Calculated properties

- glassy Ga0.13Ge0.25Sb0.32Se0.3: r2SCAN with HSE06's shift (remark: a learned potential made the glass; this method failed a lab check: Tauc gap, between like materials) theoretical Tauc band gap 0.380 eV